magnesium monoxide, at 3 GPa
functional: GGA-PBEsol
bulk modulus: 170 GPa
experiment: MgO (periclase, Fm-3m) at ambient pressure: bulk modulus 163 GPa (adiabatic)

rutile germanium(IV) oxide
functional: GGA-PBEsol
bulk modulus: 229 GPa
experiment: bulk modulus 265 GPa (rutile, single crystal, isothermal, K' assumed 4, diamond anvil cell XRD)

HfRh3 (space group Pm-3m)
functional: GGA-PBEsol
bulk modulus: 249 GPa

cubic ZnBe₃Te₄ (space group P4̄3m)
functional: PET-OMAD-S (machine-learned potential)
bulk modulus: 55 GPa

hexagonal Mo₂SbP (space group P6̄m2)
functional: GGA-PBEsol
bulk modulus: 192 GPa

rhombohedral In₂PAs (space group R3̄m)
functional: PET-OMat-S (machine-learned potential)
bulk modulus: 60 GPa

NaCl-type barium monotelluride
functional: GGA-PBEsol
bulk modulus: 32 GPa
experiment: bulk modulus 34.1 GPa (298 K, isothermal)

orthorhombic Al₂CuAg (space group Pmm2)
functional: GGA-PBEsol
bulk modulus: 114 GPa

MgAgAs-type hafnium nickel stannide
functional: GGA-PBEsol
bulk modulus: 141 GPa

fluorite-type ScH2 (space group Fm-3m)
functional: GGA-PBEsol
bulk modulus: 103 GPa
experiment: bulk modulus 114 GPa

gallium monophosphide, -0.8% biaxial strain in the (001) plane
functional: GGA-PBEsol
bulk modulus: 89 GPa
experiment: unstrained GaP (F-43m): bulk modulus 88 GPa (293 K)

germanium, at 0.5 GPa
functional: GGA-PBEsol
bulk modulus: 70 GPa
experiment: Ge (diamond, Fd-3m) at ambient pressure: bulk modulus 75 GPa (300 K)